First-principles data

| compound | system | theory | remark | result |
|---|---|---|---|---|
| amorphous phase of InGaZnO4 (270 K/ps quench) | O atom (bonded to 1 In, 1 Ga and 1 Zn; 3.40 Å from the defect) at an O vacancy (charge 0; the missing O was bonded to 2 Ga and 1 Zn; nearest metals Zn at 1.6 Å, Ga at 1.8 Å, Ga at 1.8 Å, Zn at 3.2 Å and In at 3.4 Å) | r2SCAN meta-GGA | such values missed their lab check; a learned potential made the glass | ¹⁷O C_Q -5.15 MHz; ηQ 0.88 |
| amorphous Ga-Zn oxide (Ga:Zn = 1:2) | O atom (bonded to 1 Ga and 3 Zn; to 1 Ga and 2 Zn without the defect; 2.78 Å from the defect) at an O vacancy holding two H (charge 0; as two H on metals; the missing O was bonded to 2 Ga and 1 Zn; nearest metals Ga at 1.8 Å, Zn at 2.0 Å, Zn at 2.5 Å, Zn at 2.6 Å and Zn at 3.5 Å) | r2SCAN meta-GGA | such values missed their lab check; a learned potential made the glass; includes a lasting rearrangement of the glass | ¹⁷O C_Q 2.69 MHz; ηQ 0.82 |
| amorphous In-Ga-Zn-O (In:Ga:Zn = 5:1:3) | O atom (bonded to 4 In; 3.23 Å from the defect) at interstitial H (charge +1; as a hydroxyl; nearest metals In at 2.5 Å, In at 2.7 Å, Zn at 2.8 Å, In at 2.9 Å and In at 3.0 Å) | HSE06 on r2SCAN geometries | such values missed their lab check; a learned potential made the glass | ¹⁷O C_Q -1.08 MHz |
| amorphous In-Ga-Zn oxide (In:Ga:Zn = 5:1:6) | O atom (bonded to 2 In and 2 Zn; 3.65 Å from the defect) at interstitial H (charge +1; as a hydroxyl; nearest metals Zn at 2.5 Å, In at 2.6 Å, In at 2.7 Å, In at 3.1 Å and Ga at 3.2 Å) | LAK on r2SCAN geometries | such values missed their lab check; a learned potential made the glass | ¹⁷O C_Q -2.90 MHz |
| amorphous In-Ga-Zn oxide (In:Ga:Zn = 2:1:1) | O atom (bonded to 1 In, 2 Ga and 1 Zn; 3.89 Å from the defect) at interstitial H (charge -1; as a hydroxyl; nearest metals In at 2.6 Å, In at 2.7 Å, Zn at 2.8 Å, Ga at 2.8 Å and Zn at 3.2 Å) | r2SCAN meta-GGA | such values missed their lab check; a learned potential made the glass; it may ionize in a larger cell; metals trap two of the electrons, and in HSE06 such forms are almost never as stable as charge +1 | ¹⁷O C_Q -3.17 MHz; ηQ 0.82 |
| amorphous indium-zinc oxide (5:1 In:Zn) | O atom (bonded to 4 In; 3.32 Å from the defect) at an O vacancy (charge 0; the missing O was bonded to 4 In; nearest metals In at 2.0 Å, In at 2.1 Å, In at 2.3 Å, In at 2.4 Å and In at 3.5 Å) | LAK on r2SCAN geometries | such values missed their lab check; a learned potential made the glass; it may ionize in a larger cell | ¹⁷O C_Q 2.67 MHz |
| amorphous In-Ga-Zn-O (In:Ga:Zn = 1:3:6) | O atom (bonded to 2 Ga and 2 Zn; 2.60 Å from the defect) at an O vacancy holding two H (charge +2; as one H on metal and a hydroxyl; the missing O was bonded to 1 Ga and 3 Zn; nearest metals Ga at 1.7 Å, Zn at 2.0 Å, Zn at 2.1 Å, Zn at 2.4 Å and Ga at 3.3 Å) | HSE06 on r2SCAN geometries | such values missed their lab check; a learned potential made the glass; includes a lasting rearrangement of the glass; the sign means little, as η is near 1 | ¹⁷O C_Q -3.07 MHz |
| amorphous In-Ga-Zn-O (In:Ga:Zn = 1:2:1) | O atom (bonded to 3 Ga; 3.26 Å from the defect) at an O vacancy (charge 0; the missing O was bonded to 2 Ga and 1 Zn; nearest metals Zn at 1.6 Å, Ga at 1.6 Å, Ga at 1.6 Å, Ga at 3.1 Å and Ga at 3.3 Å) | r2SCAN meta-GGA | such values missed their lab check; a learned potential made the glass | ¹⁷O C_Q 5.71 MHz; ηQ 0.27 |
| amorphous indium-gallium oxide (2:1 In:Ga) | O atom (bonded to 4 In; 2.59 Å from the defect) at interstitial H (charge -1; as H on metal; nearest metals In at 1.9 Å, In at 1.9 Å, Ga at 2.5 Å, Ga at 2.6 Å and In at 3.2 Å) | r2SCAN meta-GGA | such values missed their lab check; a learned potential made the glass; usually not the lowest form at this charge; includes a lasting rearrangement of the glass | ¹⁷O C_Q -1.98 MHz; ηQ 0.60 |
| amorphous indium-zinc oxide (1:1 In:Zn) | O atom (bonded to 2 In and 2 Zn at 1.94 to 2.34 Å), quenched sample no. 3, free of defects | r2SCAN with semicore states | such values missed their lab check; a learned potential made the glass | ¹⁷O C_Q -1.77 MHz |
| Ga2O3 with an amorphous structure | O atom (bonded to 3 Ga at 1.86 to 1.97 Å), quenched sample no. 1, free of defects | HSE06 on r2SCAN geometries | such values missed their lab check; a learned potential made the glass | ¹⁷O C_Q 3.99 MHz |
| amorphous gallium-zinc oxide (5:1 Ga:Zn) | O atom (bonded to 3 Ga at 1.85 to 1.96 Å), quenched sample no. 2, free of defects | r2SCAN meta-GGA | such values missed their lab check; a learned potential made the glass | ¹⁷O C_Q 5.65 MHz; ηQ 0.31 |
| amorphous In-Ga-Zn oxide (In:Ga:Zn = 3:1:1) | O atom (bonded to 3 In at 2.09 to 2.21 Å), defect-free, quenched sample 4 | r2SCAN meta-GGA | such values missed their lab check; a learned potential made the glass; the sign means little, as η is near 1 | ¹⁷O C_Q 1.62 MHz; ηQ 0.99 |
| amorphous In-Ga-Zn oxide (In:Ga:Zn = 1:3:2) | O atom (bonded to 3 Ga; 3.59 Å from the defect) at an O vacancy holding two H (charge 0; as two H on metals; the missing O was bonded to 1 In, 1 Ga and 2 Zn; nearest metals Zn at 1.7 Å, Ga at 1.9 Å, Zn at 2.3 Å, In at 2.4 Å and Zn at 3.5 Å) | HSE06 on r2SCAN geometries | such values missed their lab check; a learned potential made the glass | ¹⁷O C_Q 5.57 MHz |
| amorphous In-Ga-Zn-O (In:Ga:Zn = 2:1:2) | O atom (bonded to 3 In; to 3 In and 1 Zn without the defect; 3.50 Å from the defect) at interstitial H (charge -1; as a hydroxyl; nearest metals Zn at 2.3 Å, Zn at 2.4 Å, In at 2.5 Å, In at 2.7 Å and In at 3.3 Å) | HSE06 on r2SCAN geometries | such values missed their lab check; a learned potential made the glass; metals trap two of the electrons, and in HSE06 such forms are almost never as stable as charge +1; includes a lasting rearrangement of the glass | ¹⁷O C_Q 4.97 MHz |